Simulation summary

Crystal & Symmetry & Case & Method & Calculated electronic band gap [eV] \\
\hline
BiCu$_{2}$LiS$_{4}$ & I$\bar{4}$2m & -0.75% equibiaxial strain in (001) & GGA-PBEsol & 0.0 \\
CuTa$_{2}$CS$_{2}$ & P3m1 & - & LDA (VWN) & 0.0 \\
BeLiN & P2$_{1}$/c & - & HSE06 & 3.9 \\
BaP$_{3}$ & C2/m & +3% equibiaxial strain in (100) & TASK & 1.3 \\